Computed values

ZrSnS4 [P2/m], sheet, 3 layers by LDA → ionization energy 6.71 eV